Simulation summary

When SbAsI6 (R3) is calculated with LDA (remark: doubtful: it includes the strain energy of another functional's geometry), the mixing enthalpy with respect to R-3 SbI3 and R-3 AsI3 is 3.310 meV per atom.